DFT results

Task: estimate the HSE06 result for NaPu2Br6 [R3].
Answer: theoretical band gap Eg 0.93 eV